First-principles data

DD-r²SCANH with spin-orbit coupling gives Ca2InSbN4 [#31] a theoretical bandgap energy of 2.35 eV.

r²SCAN+rVV10 predicts that NaCd2InTe4 [#82] has a total magnetic moment per atom of 0.00 μB per atom.